Calculated properties

Calculations on the gas-phase reaction S(OtBu)2 → S(OtBu) + OtBu with CCSD(T)//PBE0-D3(BJ) (remark: not checked against measurements) yield a bond dissociation enthalpy at 298 K of 274.0 kJ/mol.
With ωB97M-V//PBE0-D3(BJ), we obtain for the gas-phase reaction AlCl2(acac) → AlCl2 + acac (acac: acetylacetonato) (remark: not checked against measurements) a bond dissociation enthalpy at 298 K of 590.9 kJ/mol, a Gibbs energy of reaction at 298 K and 1 bar of 526 kJ/mol, a Gibbs energy of reaction at 500 K and 1 bar of 482 kJ/mol and a Gibbs energy of reaction at 700 K and 1 bar of 437 kJ/mol.
With r²SCAN-D4//PBE0-D3(BJ), we obtain for the gas-phase reaction CoCl2(thf) → CoCl2 + THF (thf: tetrahydrofuran) (remark: this method missed its lab check) a bond dissociation enthalpy at 298 K of 87.9 kJ/mol.
Calculations on the gas-phase reaction AsH2(NHtBu) → AsH2 + NHtBu with ωB97M-V//PBE0-D3(BJ) (remark: not checked against measurements) yield a bond dissociation enthalpy at 298 K of 245.6 kJ/mol, a Gibbs energy of reaction at 298 K and 1 bar of 193 kJ/mol, a Gibbs energy of reaction at 500 K and 1 bar of 157 kJ/mol and a Gibbs energy of reaction at 700 K and 1 bar of 122 kJ/mol.
With ωB97M(2)//PBE0-D3(BJ), we obtain for the gas-phase reaction TiCl3 → TiCl2 + Cl a bond dissociation enthalpy at 298 K of 433.6 kJ/mol.
Calculations on the gas-phase reaction SnMe3(NEt2) → SnMe3 + NEt2 with ωB97M(2)//PBE0-D3(BJ) (remark: not checked against measurements) yield a bond dissociation enthalpy at 298 K of 271.6 kJ/mol.
Calculations on the gas-phase reaction GaBr3(NHMe2) → GaBr3 + HNMe2 with ωB97M-V//PBE0-D3(BJ) (remark: this method missed its lab check) yield a bond dissociation enthalpy at 298 K of 148.7 kJ/mol, a Gibbs energy of reaction at 298 K and 1 bar of 99 kJ/mol, a Gibbs energy of reaction at 500 K and 1 bar of 64 kJ/mol and a Gibbs energy of reaction at 700 K and 1 bar of 29 kJ/mol.
With ωB97M-V//PBE0-D3(BJ), we obtain for the gas-phase reaction AsCl2I → AsCl2 + I a bond dissociation enthalpy at 298 K of 171.7 kJ/mol, a Gibbs energy of reaction at 298 K and 1 bar of 134 kJ/mol, a Gibbs energy of reaction at 500 K and 1 bar of 108 kJ/mol and a Gibbs energy of reaction at 700 K and 1 bar of 83 kJ/mol.